First-principles data

Compound, Space group, System, Theory, Remark, Result
tetragonal Ti3Au2In, "P4/mmm, tetragonal", "neutral In interstitial (In_i), 24-site supercell", DFT-r2SCAN, -, DOS near EF (about ±0.4 eV) 0.648 states/eV per atom; spin polarization P close to the Fermi level 11.40 %; highest spin moment of any atom 0.846 Bohr magnetons
orthorhombic Ba2Au3CuAs4, "C222, orthorhombic", -, r2SCAN-L, -, DOS near EF (about ±0.4 eV) 0.360 states/eV per atom
trigonal YMn2O6, "P-31m, trigonal", "Mn-site Cd (Cd_Mn), 1/6 substitution", MGGAC, -, DOS near EF (about ±0.4 eV) 0.426 states/eV per atom; spin polarization P close to the Fermi level 94.23 %; total spin magnetic moment of the cell 10.01 Bohr magnetons; highest spin moment of any atom 2.687 Bohr magnetons
orthorhombic Ca2Ni3GaSi4, "C222, orthorhombic", "Ni-site Pd (Pd_Ni) (4-fold site), 1/9 substitution", DFT-HSE06, -, DOS near EF (about ±0.4 eV) 0.291 states/eV per atom
tetragonal MoPd9Ag2, "P4/mmm, tetragonal", "Ag-site Cd (Cd_Ag), 1/4 substitution", r2SCAN+SOC, -, DOS near EF (about ±0.4 eV) 0.885 states/eV per atom
tetragonal MgWRh6, "P4/mmm, tetragonal", -, DFT-PBEsol, -, DOS near EF (about ±0.4 eV) 0.847 states/eV per atom
tetragonal FePt2Zn, "P4/mmm, tetragonal", -, DFT-PBEsol, -, DOS near EF (about ±0.4 eV) 0.512 states/eV per atom; spin polarization P close to the Fermi level -39.83 %; highest spin moment of any atom 3.012 Bohr magnetons
rhombohedral MgLaPt4Al2, "R-3m, rhombohedral", "neutral Pt interstitial (Pt_i), 32-site supercell", DFT (LDA), -, DOS near EF (about ±0.4 eV) 0.387 states/eV per atom
hexagonal PdCoGe, "P-62m, hexagonal", -, DFT-r2SCAN, not the ground state, DOS near EF (about ±0.4 eV) 0.494 states/eV per atom; spin polarization P close to the Fermi level -52.06 %; highest spin moment of any atom 1.555 Bohr magnetons
Ti5Al2CN2, R-3m, -, HISS, -, DOS near EF (about ±0.4 eV) 0.330 states/eV per atom
orthorhombic Fe5Co3B8, "Pmm2, orthorhombic", -, vdW-DF-C09, -, DOS near EF (about ±0.4 eV) 0.718 states/eV per atom; spin polarization P close to the Fermi level -30.81 %; highest spin moment of any atom 1.221 Bohr magnetons
Ti4Ru3Cu, Fmmm, -, SCAN+rVV10, -, DOS near EF (about ±0.4 eV) 0.560 states/eV per atom
hexagonal Ti3Sn, -, "Sn-site Ir (Ir_Sn), 1/6 substitution", r2SCAN+SOC, -, DOS near EF (about ±0.4 eV) 1.106 states/eV per atom
orthorhombic RhNi5In3Sn3, "Pmm2, orthorhombic", -, r2SCAN+rVV10, -, DOS near EF (about ±0.4 eV) 0.469 states/eV per atom
rhombohedral Ba3MgLa3Se8, "R-3m, rhombohedral", "neutral Se vacancy (V_Se) (5-fold site), 30-site supercell", DFT-PBEsol, -, DOS near EF (about ±0.4 eV) 0.398 states/eV per atom
monoclinic Y2CuSe, "P2_1/m, monoclinic", -, DFT-HSE06, -, DOS near EF (about ±0.4 eV) 0.480 states/eV per atom